hafnium orthosilicate (#65), +2.4% biaxial (010) strain at constant perpendicular cell length; hybrid DFT (HSE06); calculated lowest direct bandgap 3.409 eV; directionally averaged hole effective mass (harmonic mean) 1.585 m_e; average in-plane normal stress (+ tensile, − compressive) 17.74 GPa